DFT (PBE) gives B2 ZrCo an a of 3.195 angstrom. Experimentally, it has a = 3.197 Å (B2).